- K1 Te3 in C2/m, monoclinic: PBEsol average distance from the Te site to its first coordination shell 2.920 Å
- C3HClTe3 in P21/c: r2SCAN+D3(BJ) average distance from the Te site to its first coordination shell 2.067 Å
- C4H6N2Te3 in P21/c: HSE06+D3 average distance from the Te site to its first coordination shell 2.082 Å
- Pb1 Sn1 Te2 in P21/m, monoclinic: r2SCAN+rVV10 average distance from the Te site to its first coordination shell 3.200 Å